First-principles data

Compound & Case & Theory & Remark & VBM depth below vacuum [eV] \\
\hline
SnSb2Se2Te2 & sheet, +0.8% uniaxial strain along a shortest lattice vector & LDA & doubtful & 4.80 \\
ordered Sn0.5Ge0.5S & freestanding sheet, +0.75% uniaxial strain in its plane, at right angles to a shortest lattice vector & PBE & - & 4.82 \\